## NbSeS2 [P21/m, No. 11], element: S, hole: whole
r2SCAN, with a whole hole results
S K-edge E_0 (first inflection, FCH): 2469.9 eV
full-core-hole first-peak position in S 1s XAS: 2471.8 eV
cross-section σ at the first sulfur K-edge NEXAFS peak with a full 1s hole: 0.169 Mb
S K-edge XAS energy at maximum intensity, E_max (FCH): 2471.8 eV